DFT results

## V₃Mo₂ (R3̄m, no. 166), (112̄0) surface, thickness t = 6.3 Å
r²SCAN+SOC results
DOS within ~0.2 eV of EF: 1.257 states/eV per atom

## Hf₂CuGe (P2₁/m, no. 11)
DFT (PBEsol) results
DOS within ~0.2 eV of EF: 0.782 states/eV per atom
GH: 68.82 GPa
Hill-averaged Young's modulus: 178.8 GPa
Hill-averaged Poisson ratio: 0.299
polycrystalline longitudinal sound velocity: 4.500 km/s
polycrystalline shear wave velocity: 2.411 km/s

## La3RuTe2 (I4/mmm), K substituting for La (6-fold site), 1 in 15
DFT (PBEsol) results
ΔE_sub: 1.44 eV

## InAl₂GaP₃As (Pm, no. 6)
HSE12 results
remark: doubtful: it includes the strain energy of another functional's geometry
ΔE_mix vs. Pm InGa₃P₃As and Pm InAl₃P₃As: -2.075 meV/atom

## InAlN2 (Cm), neutral In vacancy (site 2 of 3), 32-atom cell
TASK results
net μ_spin per cell: 3 μ_B
maximum atom-resolved spin moment: 0.601 μ_B

## PtPd6Cu (P4/mmm), neutral Cu vacancy, 32-atom cell
MS-B86bl results
DOS within ~0.4 eV of EF: 1.435 states/eV per atom

## RbLaSe2 (R-3m)
HSE06 hybrid DFT results
computed smallest valence-to-conduction band gap at the same k-point: 3.426 eV

## Hf₂SnS₅Se (P3m1, no. 156), Br on the Se site, 1 out of 4
vdW-DF2 results
remark: doubtful: it includes the strain energy of another functional's geometry
ΔE_sub: -0.06 eV

## HfRh₂Al₅ (I4/mmm, no. 139), neutral interstitial Al, calculated in a cell of 40 atoms
DFT (PBEsol) results
DOS within ~0.4 eV of EF: 0.330 states/eV per atom

## Mo4STe7 (P1)
HSE06 hybrid DFT results
computed largest energy gap near the Fermi level: 0.962 eV
computed energy of the lowest unoccupied state relative to the highest occupied state: 0.962 eV

## RhPt3 (P4/mmm), under +2.4% of biaxial strain in the (001) plane
DFT (PBEsol) results
DOS within ~0.4 eV of EF: 1.603 states/eV per atom

## RbInBiH (P3m1, no. 156)
PBEsol0 results
computed band gap: 0.89 eV